According to r2SCAN+rVV10, Ca6N2Te3 (space group R-3c) has a formation energy of -1.58 eV per atom. According to r2SCAN+rVV10, La2ZnTiO6 (lanthanum zinc titanium oxide) (space group P21/c) has a formation energy of -3.34 eV per atom. At the r2SCAN level, SrInAs (strontium indium arsenide) (space group P4/nmm) shows a formation energy of -0.90 eV per atom. According to r2SCAN, Rb2NiAuO4 (rubidium nickel gold oxide) (space group Amm2) has a formation energy of -1.09 eV per atom. According to r2SCAN, V2GaN (vanadium gallium nitride) (space group P63/mmc) has a formation energy of -0.87 eV per atom. At the r2SCAN+rVV10 level, CuHgAuSnTe4 (space group I-4) shows a formation energy of -0.12 eV per atom. At the rev-vdW-DF2 level, PdGa8Ge3Br32 (space group C2/m) shows a formation energy of -0.70 eV per atom. At the r2SCAN+rVV10 level, Hg4Se3S (space group P3221) shows a formation energy of -0.24 eV per atom. At the HSE06 level, Mg7Al22O40 (space group Cm) shows a formation energy of -3.08 eV per atom. At the r2SCAN+U+rVV10 level, scheelite-type NaGdW2O8 (space group I-4) shows a formation energy of -2.67 eV per atom. According to r2SCAN, cubic elpasolite Cs2NaYF6 has a formation energy of -3.60 eV per atom. According to r2SCAN+U, MgVO2 (magnesium vanadium oxide) (space group R-3m) has a formation energy of -2.59 eV per atom. According to r2SCAN, ScNiB2 (scandium nickel boride) (space group Pnma) has a formation energy of -0.70 eV per atom. According to r2SCAN+rVV10, MgTeO4 (space group P2/c) has a formation energy of -1.84 eV per atom. At the r2SCAN0 level, Y11Al20MoO48 (space group F222) shows a formation energy of -3.56 eV per atom. At the r2SCAN level, Sc3HfO6 (scandium hafnium oxide) (space group P21/m) shows a formation energy of -3.65 eV per atom. At the r2SCAN+rVV10 level, PdRu11O48 (palladium ruthenium oxide) (space group C2) shows a formation energy of -0.55 eV per atom. At the r2SCAN level, CaMn2P2 (calcium manganese phosphide) (space group I4/mmm) shows a formation energy of -0.92 eV per atom. According to r2SCAN, the Ba-Pd-Sn compound Ba3Pd2Sn2 (space group Pbcm) has a formation energy of -0.77 eV per atom. At the r2SCAN level, Ta2W3 (space group P4/nmm) (no spin) shows a formation energy of -0.09 eV per atom. At the r2SCAN level, BaMn3O6 (barium manganese oxide) (space group C2) shows a formation energy of -2.28 eV per atom. At the HSEsol level, Hg3CdTe4 (space group P-43m) shows a formation energy of -0.33 eV per atom. At the r2SCAN+rVV10 level, AuIrTe4 (gold iridium telluride) (space group P2/m) shows a formation energy of -0.24 eV per atom. At the r2SCAN+rVV10 level, Al2GeSe (space group P-4m2) shows a formation energy of -0.41 eV per atom. According to r2SCAN, SrPtGe3 (strontium platinum germanide) (space group I4mm) has a formation energy of -0.66 eV per atom. According to r2SCAN, Bi2O5 (space group C2/c) (no spin) has a formation energy of -0.73 eV per atom. At the r2SCAN level, the Cr-Re compound Cr4Re (space group I4/m) shows a formation energy of 0.07 eV per atom. At the r2SCAN level, kotulskite (PdTe) shows a formation energy of -0.35 eV per atom. Experimentally, PdTe (P63/mmc) has a formation enthalpy of -9 kcal/mol, or -0.195 eV/atom (298 K). At the r2SCAN level, ScBO3 (space group C2/c) shows a formation energy of -3.25 eV per atom. According to r2SCAN, the Pd-Sn compound Pd4Sn (space group Cmmm) has a formation energy of -0.28 eV per atom. At the r2SCAN level, Ca3Ru4Ge4 (calcium ruthenium germanide) (space group I-43m) shows a formation energy of -0.56 eV per atom. According to r2SCAN+rVV10, Ag2SiO3 (space group P212121) has a formation energy of -1.60 eV per atom.